{"compound": "Pd2Si3", "space_group": "P63/mmc, No. 194", "method": "r²SCAN", "remark": "without LO-TO splitting", "highest zone-center phonon frequency [cm⁻¹]": 331}
{"compound": "O6Rh2Sr", "space_group": "P-31m, No. 162", "method": "PBEsol", "remark": "without LO-TO splitting", "highest zone-center phonon frequency [cm⁻¹]": 615}